Calculated properties

| Compound | Symmetry | System | Functional | Theoretical VBM–CBM gap [eV] |
|---|---|---|---|---|
| F2O5Zn6 | #119 | - | DD-RSH-CAM with spin-orbit coupling | 4.55 |
| AsGe15IrO48Sn7 | #1 | non-spin-polarized | r²SCANh | 1.94 |
| O8W3Zn3 | #166 | - | DFT (r2SCAN) | 0.91 |
| AlO6ScV2 | #146 | - | hybrid DFT (HSE06) | 2.82 |
| AlO20Ti5WZr3 | #2 | - | r²SCANh | 1.82 |
| Ba2CuHfPO3 | P4/nmm | - | r²SCAN+rVV10 | 0.00 |
| Mg12C15H16Br24 | #143 | - | hybrid DFT (HSE06) | 2.92 |
| Ge2Sr | #164 | - | r²SCAN+rVV10 | 0.00 |